Compound; Symmetry; System; Method; Result
orthorhombic SrAgZn2In; Imm2; (100) surface plane, 6.5 Å film; r2SCAN meta-GGA; "average nearest-neighbour interatomic distance 2.761 Å; z_max − z_min of the slab's atomic positions 4.576 Å; shortest nearest-neighbor distance 2.550 Å"
trigonal VHfNbC3; P3m1; (11-20) surface plane, 4.7 Å film; r2SCAN meta-GGA; "average nearest-neighbour interatomic distance 2.090 Å; z_max − z_min of the slab's atomic positions 3.232 Å; shortest nearest-neighbor distance 1.991 Å"
monoclinic TaRuSi; P21/m; (010) surface plane, 5.6 Å film; r2SCAN meta-GGA; "average nearest-neighbour interatomic distance 2.443 Å; z_max − z_min of the slab's atomic positions 4.500 Å; shortest nearest-neighbor distance 2.296 Å"
SrCaSi4; I-4m2; (100) surface, 10.8 Å film; r2SCAN meta-GGA; "average nearest-neighbour interatomic distance 2.574 Å; z_max − z_min of the slab's atomic positions 8.693 Å; shortest nearest-neighbor distance 2.278 Å"
tetragonal Ti3Sb; I4/mcm; (100) surface plane, 10.4 Å film; r2SCAN meta-GGA; "average nearest-neighbour interatomic distance 2.674 Å; z_max − z_min of the slab's atomic positions 9.015 Å; shortest nearest-neighbor distance 2.531 Å"
tetragonal CaPdAlSi2; I-4m2; (100) surface plane, 8.1 Å film; r2SCAN meta-GGA; "average nearest-neighbour interatomic distance 2.553 Å; z_max − z_min of the slab's atomic positions 6.464 Å; shortest nearest-neighbor distance 2.355 Å"
PuBr3-type NdBr3; -; two-dimensional (2D) nanosheet, 1 layer; rVV10; "average nearest-neighbour interatomic distance 2.988 Å; vertical distance between the top and bottom atoms 4.361 Å; cell parameter a 4.135 Å; length of lattice vector b 9.188 Å"
HfTe; -; (11-20) film, about 7 Å thick, with Se for the outermost Te; DFT (PBEsol); "average nearest-neighbour interatomic distance 2.738 Å; vertical distance between the top and bottom atoms 5.565 Å; nearest-neighbour distance from a substitution site to the rest of the slab 2.663 Å"
MnHgSe2; R-3m; (11-20) surface, 5.0 Å film; r2SCAN meta-GGA; "average nearest-neighbour interatomic distance 2.640 Å; z_max − z_min of the slab's atomic positions 3.852 Å; shortest nearest-neighbor distance 2.368 Å"
hexagonal PuCl3; P63/m; (0001) surface plane, 4.2 Å film; DFT (PBEsol); "average nearest-neighbour interatomic distance 2.700 Å; z_max − z_min of the slab's atomic positions 2.883 Å; shortest nearest-neighbor distance 2.700 Å"
monoclinic Bi2SO6; C2/c; (001) surface plane, 11.7 Å film; HSE06 hybrid DFT; "average nearest-neighbour interatomic distance 1.771 Å; z_max − z_min of the slab's atomic positions 10.44 Å; shortest nearest-neighbor distance 1.463 Å"
monoclinic InGa4NAs4; Cm; (010) surface plane, 5.9 Å film; r2SCAN meta-GGA; "average nearest-neighbour interatomic distance 2.249 Å; z_max − z_min of the slab's atomic positions 4.689 Å; shortest nearest-neighbor distance 1.875 Å"
tetragonal PtNi2Ga; I-4m2; (100) surface plane, 7.5 Å film; r2SCAN meta-GGA; "average nearest-neighbour interatomic distance 2.508 Å; z_max − z_min of the slab's atomic positions 5.741 Å; shortest nearest-neighbor distance 2.461 Å"
tetragonal HfAuAg; P4/nmm; (100) surface plane, 5.1 Å film; r2SCAN meta-GGA; "average nearest-neighbour interatomic distance 2.799 Å; z_max − z_min of the slab's atomic positions 3.549 Å; shortest nearest-neighbor distance 2.741 Å"
cubic Pd2Ni6N; Fm-3m; (111) surface plane, 4.2 Å film; r2SCAN meta-GGA; "average nearest-neighbour interatomic distance 2.016 Å; z_max − z_min of the slab's atomic positions 2.410 Å; shortest nearest-neighbor distance 1.848 Å"
tetragonal Ti2MnFe; P4/mmm; (110) surface plane, 4.1 Å film; DFT (PBEsol); "average nearest-neighbour interatomic distance 2.384 Å; z_max − z_min of the slab's atomic positions 2.223 Å; shortest nearest-neighbor distance 2.375 Å"
LiNbFeSn; F-43m; (110) surface, 8.6 Å film; r2SCAN meta-GGA; "average nearest-neighbour interatomic distance 2.610 Å; z_max − z_min of the slab's atomic positions 9.253 Å; shortest nearest-neighbor distance 2.471 Å"
tetragonal Sr3Co2O4Cl2; I4/mmm; (101) surface plane, 3.8 Å film; r2SCAN meta-GGA; "average nearest-neighbour interatomic distance 2.287 Å; z_max − z_min of the slab's atomic positions 3.945 Å; shortest nearest-neighbor distance 1.902 Å"
orthorhombic SiSe; Cmc21; two-dimensional (2D) nanosheet, 2 layers; r2SCAN+D3(BJ); "average nearest-neighbour interatomic distance 2.297 Å; vertical distance between the top and bottom atoms 11.24 Å; average layer-to-layer distance 7.022 Å"
monoclinic Sr3Au2Sn2; C2/m; (001) surface plane, 15.1 Å film; r2SCAN meta-GGA; "average nearest-neighbour interatomic distance 2.987 Å; z_max − z_min of the slab's atomic positions 13.04 Å; shortest nearest-neighbor distance 2.704 Å"
monoclinic ZnSnPSb; Cc; (010) surface plane, 12.7 Å film; HSE06 hybrid DFT; "average nearest-neighbour interatomic distance 2.487 Å; z_max − z_min of the slab's atomic positions 11.22 Å; shortest nearest-neighbor distance 2.349 Å"
tetragonal Ni2AuIn2; P4/mbm; (100) surface plane, 13.7 Å film; r2SCAN meta-GGA; "average nearest-neighbour interatomic distance 2.572 Å; z_max − z_min of the slab's atomic positions 12.45 Å; shortest nearest-neighbor distance 2.424 Å"
PdNiIn2Bi; P3m1; (11-20) surface, 4.5 Å film; r2SCAN meta-GGA; "average nearest-neighbour interatomic distance 2.633 Å; z_max − z_min of the slab's atomic positions 3.485 Å; shortest nearest-neighbor distance 2.597 Å"
CuGeP2; I-42d; (110) surface, 5.6 Å film; r2SCAN meta-GGA; "average nearest-neighbour interatomic distance 2.245 Å; z_max − z_min of the slab's atomic positions 4.125 Å; shortest nearest-neighbor distance 2.211 Å"
cubic ZrCoNiZn; F-43m; (110) surface plane, 8.5 Å film; r2SCAN meta-GGA; "average nearest-neighbour interatomic distance 2.506 Å; z_max − z_min of the slab's atomic positions 6.553 Å; shortest nearest-neighbor distance 2.444 Å"
cubic Ba2AuP; Fm-3m; (110) surface plane, 8.3 Å film; HSE06 hybrid DFT; "average nearest-neighbour interatomic distance 3.334 Å; z_max − z_min of the slab's atomic positions 5.844 Å; shortest nearest-neighbor distance 3.279 Å"
orthorhombic ScNbP; Pnma; (001) surface plane, 12.3 Å film; DFT (PBEsol); "average nearest-neighbour interatomic distance 2.560 Å; z_max − z_min of the slab's atomic positions 10.64 Å; shortest nearest-neighbor distance 2.471 Å"
tetragonal U2Co2Sn; P4/mbm; (100) surface plane, 10.8 Å film; DFT (PBEsol); "average nearest-neighbour interatomic distance 2.546 Å; z_max − z_min of the slab's atomic positions 9.226 Å; shortest nearest-neighbor distance 2.456 Å"
NpOSe; P4/nmm; (100) surface, 3.8 Å film; DFT (PBEsol); "average nearest-neighbour interatomic distance 2.423 Å; z_max − z_min of the slab's atomic positions 2.951 Å; shortest nearest-neighbor distance 2.225 Å"
YPd2Au8; -; (100) slab, about 7 Å thick (on the ordered crystal's own axes), with Cu for the outermost Au; DFT (PBEsol); "average nearest-neighbour interatomic distance 2.685 Å; vertical distance between the top and bottom atoms 5.928 Å; nearest-neighbour distance from a substitution site to the rest of the slab 2.636 Å"
trigonal Rh2NiIn3; P-3m1; (10-10) surface plane, 3.9 Å film; r2SCAN meta-GGA; "average nearest-neighbour interatomic distance 2.595 Å; z_max − z_min of the slab's atomic positions 3.056 Å; shortest nearest-neighbor distance 2.516 Å"
Mg2SSe; Pmmn; (010) surface, 21.3 Å film; DFT (PBEsol); "average nearest-neighbour interatomic distance 2.604 Å; z_max − z_min of the slab's atomic positions 18.97 Å; shortest nearest-neighbor distance 2.521 Å"